## amorphous mixed oxide of indium, gallium and zinc in the atomic proportions 1:2:1, Ga atom (bonded to 4 O; 3.11 Å from the defect) (the lower in coupling of 2 such) at interstitial H (charge -1; as H on metal; nearest metals In at 1.7 Å, Ga at 2.5 Å, Ga at 3.1 Å, Ga at 3.1 Å and In at 3.2 Å)
HSE06 on r2SCAN geometries results
remark: such values missed their lab check; a learned potential made the glass; usually not the lowest form at this charge
C_Q (e²qQ/h) of ⁷¹Ga: 14.6 MHz

## beryllium- and oxygen-doped cubic rocksalt Al0.75Sc0.25N (8.33% of cation sites and 8.33% of anion sites, respectively), zero pressure, one Al32Sc12Be4N44O4 SQS
HSE06 on r2SCAN+rVV10 geometries results
remark: this method missed its lab check
theoretical band-gap energy (counting any defect levels): 3.14 eV

## O interstitial in an amorphous Ga-Zn mixed oxide (Ga:Zn = 2:1 by moles of metal), averaged over sites
r2SCAN + transition-state theory results
remark: a learned potential made the glass; not checked against measurements; a lower hop is often missed
log₁₀(k/s⁻¹) for the lowest-barrier hop of the excess oxide ion, q = -2, 100 °C: 0.5
log₁₀(k/s⁻¹) for the lowest-barrier hop of the excess oxide ion, q = -2, 250 °C: 4.2
log₁₀(k/s⁻¹) for the lowest-barrier hop of the excess oxide ion, q = -2, 400 °C: 6.2

## non-crystalline Ga-Zn oxide of metal composition Ga:Zn = 1:1, O atom (bonded to 2 Ga and 1 Zn; 2.95 Å from the defect) at an O vacancy holding two H (charge 0; as two H on metals; the missing O was bonded to 1 Ga and 2 Zn; nearest metals Ga at 1.8 Å, Zn at 2.0 Å, Zn at 2.1 Å, Zn at 2.8 Å and Zn at 3.7 Å)
DFT-r2SCAN results
remark: not checked against measurements; a learned potential made the glass; with the core hole its sign may differ
O 1s binding energy shift in the initial-state approximation, relative to the O mean in the pristine film: 0.11 eV
O 1s BE shift (initial state only, same atom, defective minus pristine): 0.24 eV

## a single Si adatom on Ir(100)
RPBE results
remark: not checked against measurements
ΔE_ads from the free atom (negative = exothermic): -6.367 eV

## P on the Ru site at the Σ3 (112)[1-10] symmetric tilt grain boundary of CsCl-type RuAl, solute coverage of 1.15 nm⁻²
RPBE results
remark: not checked against measurements
E_seg at the most stable site vs. the same site type in bulk RuAl (negative if bound): -0.90 eV

## non-crystalline In-Zn oxide of metal composition In:Zn = 1:5, Zn atom (neighbours O at 1.86, 1.87 and 1.92 Å; nearest metal Zn at 2.75 Å; 2.21 Å from the defect) at an O vacancy (charge +2; the missing O was bonded to 4 Zn; nearest metals Zn at 2.2 Å, Zn at 2.2 Å, Zn at 2.3 Å, Zn at 2.6 Å and In at 2.9 Å)
LAK ΔSCF on r2SCAN geometries results
remark: not checked against measurements; a learned potential made the glass; without the cell's charged background, about 0.2 eV higher per unit of positive charge
Zn 2p core-level shift (CLS) from the mean Zn binding energy in the pristine film: 0.66 eV

## the reaction AlH2(iPr-amd)* → AlH2* + iPr-amd* on Al-terminated Ni2Al3(10-11), iPr-amd: N,N'-diisopropylacetamidinate
harmonic transition-state theory on RPBE//rev-vdW-DF2 results
log10 of the forward rate constant in s⁻¹ at 200 °C: 5.4
log10 of the forward rate constant in s⁻¹ at 300 °C: 6.9
log10 of the forward rate constant in s⁻¹ at 400 °C: 7.8
log₁₀(k_−1/s⁻¹), reverse step, per site with θ = 1 for each reacting adsorbate, T = 300 °C: -2.0
log10 of the reaction probability per gas-surface collision at 300 °C: -12.7